Calculated properties

At the DFT-r2SCAN level, Cs2LiAgThO4 (Cm, #8) shows a calculated bandgap energy of 2.96 eV.

At the DFT-HSE06 level, Ba2TiPbO6 (barium titanium lead oxide) (Fm-3m, #225) shows a calculated bandgap energy of 2.95 eV.

At the SCAN0 level, Li2SiS3 (Cmc2_1, #36) shows a calculated bandgap energy of 5.09 eV.

According to DFT (LDA), BaSrMg4In2Ga2 (Amm2, #38) has a calculated bandgap energy of 0.00 eV.

According to TPSSh, Mg3BN3 (P4/mmm, #123) (+1% biaxial strain in the (001) plane) has a calculated bandgap energy of 0.80 eV.

According to r2SCAN+rVV10, Sc2GeSb (R-3m) has a calculated bandgap energy of 0.00 eV.

According to DFT-HSE06, Ta3Ru4Cu intermetallic (Pmmm, #47) (+4.5% uniaxial strain along [001], other dimensions held) has a calculated bandgap energy of 0.00 eV.

According to EV93, InBN2 (P-4m2, #115) (+1.5% biaxial strain in the (110) plane, other dimensions held) has a calculated bandgap energy of 0.77 eV.

According to DFT-HSE06, Sc2SeS (P63/mmc) has a calculated bandgap energy of 0.00 eV.

According to DFT-HSE06, Hf4Al2CN (P-3m1, #164) has a calculated bandgap energy of 0.00 eV.

According to DFT-HSE06, SrSn3Se4 (Cmmm) has a calculated bandgap energy of 0.20 eV.

According to vdW-DF2, BaAgAuGa2 intermetallic (Imm2, #44) has a calculated bandgap energy of 0.00 eV.